WMo₃SeTe₇ in Pm, +0.8% biaxial strain in the (001) plane / r2SCAN+D3(BJ) (remark: doubtful) / E(ε) − E(0): 1.360 meV per atom
rutile-type nickel difluoride, +1% biaxial strain in the (001) plane / DFT-LDA (remark: doubtful) / E(ε) − E(0): 0.893 meV per atom / mean biaxial stress (tension positive): 1.402 GPa